First-principles data

| formula | system | functional | remark | spacing between the facing atomic planes of layers 1 and 2 (from the bottom) [Å] | spacing between the facing atomic planes of layers 2 and 3 (from the bottom) [Å] | spacing between the facing atomic planes of layers 3 and 4 (from the bottom) [Å] | spacing between the facing atomic planes of layers 4 and 5 (from the bottom) [Å] | spacing between the facing atomic planes of layers 5 and 6 (from the bottom) [Å] |
|---|---|---|---|---|---|---|---|---|
| 6-layer stack of BN in Ab Bc Ca Bc Ca Bc stacking | stacking sequence read from the bottom up, capital letters denote anions | optB86b-vdW | not checked against measurements | 3.259 | 3.249 | 3.246 | 3.246 | 3.258 |